compound, space group, case, method, remark, result
regular Si-O bond near the interface of nitrided SiO2 on 4H-SiC(11-20), -, "0.7 Å into the amorphous SiO2 from interface 1, total charge 0, reaction: Si-O + HF → Si-F + H-O", HISS, one path at one site in one model; an end point may not be fully relaxed; the path dips below its end; not checked against measurements, final-state energy relative to the isolated neutral site and gas-phase HF 1.13 eV
the gas-phase ion-pair formation e⁻ + TeHMe → TeH⁻ + CH3⁺ + e⁻, -, -, PBE0-D3(BJ)//ωB97X-D3(BJ), not checked against measurements, thermochemical threshold at 0 K 10.21 eV
Ti on W's site in free-standing monolayer 2H-WSe2, -, -, rev-vdW-DF2, such values missed their lab check, (+1/0) CTL above the VBM -0.21 eV; (+1/0) CTL below the CBM 1.81 eV; defect level ε(+1/0) with respect to the vacuum level -5.53 eV; (0/-1) CTL above the VBM 0.55 eV; (0/-1) CTL below the CBM 1.05 eV; defect level ε(0/-1) with respect to the vacuum level -4.76 eV
amorphous In-Ga-Zn-O (In:Ga:Zn = 1:3:2), -, "O atom (bonded to 2 Ga and 1 Zn; to 1 In, 2 Ga and 1 Zn without the defect; 2.85 Å from the defect) at interstitial H (charge -1; as a hydroxyl; nearest metals Ga at 2.4 Å, Zn at 2.5 Å, In at 3.1 Å, Ga at 3.4 Å and Zn at 3.7 Å)", DFT (r2SCAN), "such values missed their lab check; a learned potential made the glass; it may ionize in a larger cell; metals trap two of the electrons, and in HSE06 such forms are almost never as stable as charge +1", ¹⁷O quadrupolar coupling constant C_Q 4.56 MHz; electric field gradient asymmetry parameter 0.69
the reaction NO* → N* + O* on Si-terminated Mo5Si3(110), -, -, optB88-vdW//rev-vdW-DF2, the same calculation in rev-vdW-DF2 missed its lab check, activation energy from the adsorbed reactant 0.27 eV
"InP(100)-(2×2), ending in P dimers with one H each", -, "etch step *In + *PH2 + HF(g) → *In-F + PH3(g) (HF turning PH2 into PH3; once the site has reacted with 1 HF), surface area of 1.39 nm² per cell", HSE06-D3(BJ)//r2SCAN+rVV10, not checked against measurements; the product is barely a minimum, "energy of reaction from the isolated reactants to the adsorbed products, without desorption 0.08 eV"
non-crystalline InGaZnO₄ formed by cooling at 270 kelvin per picosecond, -, "O atom (bonded to 2 In and 1 Zn; 2.89 Å from the defect) at interstitial H (charge -1; as H on metal; nearest metals In at 1.8 Å, In at 2.8 Å, Zn at 3.1 Å, Ga at 3.1 Å and Zn at 3.3 Å)", LAK on r2SCAN geometries, such values missed their lab check; a learned potential made the glass; usually not the lowest form at this charge, ¹⁷O quadrupolar coupling constant C_Q 4.14 MHz
amorphous Si₃N₄ surface with 4.3 NH₂ nm⁻² and 4.3 NH nm⁻², -, "reaction [C7H5O2]* + Ru(EtCp)2 → EtCp* + [C7H5O2]Ru(EtCp) (Ru(EtCp)2 = bis(ethylcyclopentadienyl)ruthenium) at a full inhibitor layer of benzoic acid (bound by PhCOOH + NH2* → C7H5O2* + NH3; 4.3 per nm²), less one molecule per cell,, 1.16 nm² supercell, gas pressure 10 Pa", transition-state theory on ωB97M-V//r2SCAN+rVV10, "not checked against measurements; from a constrained structure, not a true saddle; its edge-sharing tetrahedra may be unusually reactive; one patch of a glass that a learned potential made; the slab has a lower form; with estimated vibrations", log10 of the forward rate constant from the adsorbed state (s⁻¹) at 250 °C -55.1
gas-phase DI channel e⁻ + BeI₂ → 2e⁻ + BeI⁺ + I, -, -, CCSD(T)//ωB97X-D3(BJ), not checked against measurements, thermochemical threshold at 0 K 12.22 eV
SO₂ on the bare copper (111) surface, -, 1.14 intact molecules per nm², vdW-DF2, -, d_min(S_ads-Cu_surf) 2.46 Å
Al₂Y, Fd3̄m, "off-stoichiometric, +0.2 at.% Y", r2SCAN + transition-state theory with r2SCAN vibrations, this method missed its lab check on diffusion in compounds; a lower path may exist, "-d ln D/d(1/k_BT) at 300 °C, D being the net-transport (not tracer) diffusivity of Y 2.04 eV; log₁₀(D / cm² s⁻¹) for net Y transport at 100 °C (non-tracer) -32.4; log₁₀(D / cm² s⁻¹) for net Y transport at 300 °C (non-tracer) -22.7; log₁₀(D / cm² s⁻¹) for net Y transport at 400 °C (non-tracer) -20.1; frequency factor D_0 for net Y transport (not the tracer value) 2e-05 cm²/s; V_a of D_Y (net-transport diffusivity, not tracer) 0.72 atomic volumes"
bare Mo(110), -, "C atom (bonded to 3 H and C; one of 3 alike) of intact adsorbed GaEt3, coverage 0.89 per nm²", RPBE ΔSCF on r2SCAN+rVV10 geometries, "not checked against measurements; at best metastable, as a reacted form is lower", "C 1s core-electron binding energy shift (ΔCEBE) from C bonded to 3 H and C in an isolated GaEt3 molecule, with the adsorbate-free slab's work function added -1.19 eV"
zinc-blende Si₀.₅Ge₀.₅, F4̄3m, "nearest-neighbor Hᵢ–Vac_Si pair, an ordered alloy, charge 0, spin 1/2, about Cs symmetry, nucleus: Si with 4 Ge at 2.39 to 2.42 Å, 5.96 Å from the atom with the most spin, mean of 2 alike", PBEsol on HSE06 geometries, the isotropic part lacks core polarization, ²⁹Si isotropic hyperfine coupling constant -13.6 MHz; A_dip(²⁹Si) (A∥ = A_iso + 2A_dip) -3.81 MHz
bare W(110), -, "reaction Mo(PhEt)2 → C16H19Mo* + H* (by C-H scission; Mo(PhEt)2 = bis(ethylbenzene)molybdenum) at a full inhibitor layer of pyridine (bound by pyridine → C5H4N* + ½ H2; 4.7 per nm²), less one molecule per cell,, 1.48 nm² cell", r2SCAN+rVV10, "a spectator ligand has slipped on or left its metal; other bonds change too; the inhibitors move aside, over an unknown barrier", "q_B(reacting W, TS) from Bader charge analysis 0.26 e; q_B(reacting C, TS) from Bader charge analysis -0.40 e; q_B(reacting H, TS) from Bader charge analysis -0.17 e"
amorphous indium zinc oxide with an atomic In:Zn ratio of 1:3, -, "Zn atom (with a share of the trapped electrons; neighbours O at 2.01, 2.01 and 2.12 Å; nearest metal Zn at 2.44 Å; 4.29 Å from the defect) at interstitial H (charge -1; as a hydroxyl; nearest metals Zn at 2.2 Å, Zn at 2.4 Å, Zn at 2.4 Å, In at 2.6 Å and Zn at 2.7 Å)", LAK ΔSCF on r2SCAN geometries, "not checked against measurements; a learned potential made the glass; it may ionize in a larger cell; metals trap two of the electrons, and in HSE06 such forms are almost never as stable as charge +1; includes a lasting rearrangement of the glass; without the cell's charged background, about 0.2 eV higher per unit of positive charge", Zn 2p core-level binding energy shift relative to the Zn average in the defect-free film -0.06 eV
gaseous TiCl(NH2)2⁻, -, "triplet, anion of: diamidochlorotitanium", r2SCAN-D4//ωB97X-D3(BJ), "the singlet is spin-contaminated, so the true gap may differ much; a ground state's spin is unsure", E_el(S = 0) − E_el(S = 1) 0.08 eV
amorphous In-Ga-Zn-O (In:Ga:Zn = 5:1:6), -, "O atom (neighbours Zn at 1.91 Å (which has 4 O), In at 2.15 Å (5 O), In at 2.35 Å (6 O), In at 2.43 Å (6 O); 2.79 Å from the defect) at an O vacancy (charge +2; the missing O was bonded to 2 In and 2 Zn; nearest metals Zn at 1.9 Å, In at 2.2 Å, In at 2.3 Å, Zn at 2.6 Å and Ga at 3.2 Å)", LAK on r2SCAN geometries, "such values missed their lab check; a learned potential made the glass; the sign means little, as η is near 1", ¹⁷O quadrupolar coupling constant C_Q 3.03 MHz; electric field gradient asymmetry parameter 0.86
an isolated pair of neutral Ti and Ga atoms, -, "lowest electronic state found, classical scattering by the repulsive part of the potential, by centre-of-mass energy", scalar-relativistic r2SCAN, not checked against measurements, σ_MT(E = 100 eV) 3.60 Å²; σ_MT(E = 300 eV) 2.14 Å²; σ_MT(E = 1000 eV) 1.08 Å²; σ_MT(E = 3000 eV) 0.555 Å²
"hydroxylated α-cristobalite SiO₂(101) (4.9 OH/nm², single silanols)", -, "etch step (*O)2SiF2 + COF2(g) → (*O)SiF3 + *OCOF (COF2 breaking the Si-O back bond; once the site has reacted with 1 HF), simulation cell of 1.63 nm²", r2SCAN+rVV10, not checked against measurements, E_ads of the reactant (negative if bound) -0.46 eV; reaction energy from separated reactants to product -0.29 eV; net energy change from non-interacting reactants to product at the preferred site among those tested -0.63 eV
interstitial O in amorphous In-Ga-Zn oxide (In:Ga:Zn = 3:1:1), -, "at a site where it rests at charge 0 as a peroxide ion, with O bonded to In at 2.11 Å, In at 2.11 Å, and O bonded to Zn at 2.06 Å, In at 2.15 Å", DD-PBE0, "a learned potential made the glass; not checked against measurements, and a related check on crystals missed; a single hole may be bound too weakly; one site in one model; a lower form of another sort isn't counted", (0/-1) CTL below the CBM 0.39 eV; (-1/-2) CTL below the CBM 1.89 eV; (0/-1) CTL above the VBM 2.61 eV; (-1/-2) CTL above the VBM 1.11 eV
germanium dangling bond back-bonded to three germanium atoms near the interface of HfO₂ with Ge(001), -, "0.7 Å into the Ge from interface 2, the lower (001) face of Ge against HfO2, total charge 0, reaction: Ge• + H2 → Ge-H + H", HISS, "one path at one site in one model; the released atom ends up bonded, not free; an end point may not be fully relaxed; may include a change elsewhere in the stack; more than one step, with one saddle converged; the path dips below its start; not checked against measurements", forward activation energy 0.82 eV
amorphous In-Ga-Zn-O (In:Ga:Zn = 1:1:2), -, "O atom (bonded to 2 In and 1 Ga; 2.96 Å from the defect) at an O vacancy (charge 0; the missing O was bonded to 1 In, 1 Ga and 2 Zn; nearest metals Zn at 1.6 Å, Zn at 1.7 Å, In at 2.1 Å, Ga at 2.9 Å and Ga at 3.7 Å)", DFT (r2SCAN), "such values missed their lab check; a learned potential made the glass; includes a lasting rearrangement of the glass; the sign means little, as η is near 1", ¹⁷O quadrupolar coupling constant C_Q 4.22 MHz; electric field gradient asymmetry parameter 0.99
interstitial O near the interface of amorphous Al2O3 on amorphous InGaZnO4, -, "1.5 Å into the amorphous InGaZnO4 from interface 1, bonded to 1 O at charge +2, bonded to 1 Al + 1 Ga at charge -2, Fermi level at the VBM of amorphous InGaZnO4, against O2 molecules", DFT (r2SCAN), one site in one model; includes a wider rearrangement of the stack; the defect moves or rebonds away from this site; not converged with the cell's size; its depth differs with its charge; not checked against measurements, E^f (q = -2) 1.63 eV
an isolated pair of neutral Cu and Se atoms, -, "lowest electronic state found, positive if the Se end is positive", scalar-relativistic r2SCAN, -, dipole moment at a separation of 1.2 Å -1.04 D; dipole moment at a separation of 1.3 Å -1.54 D; dipole moment at a separation of 1.4 Å -1.93 D; dipole moment at a separation of 1.5 Å -2.25 D; dipole moment at a separation of 1.6 Å -2.53 D; dipole moment at a separation of 1.8 Å -2.98 D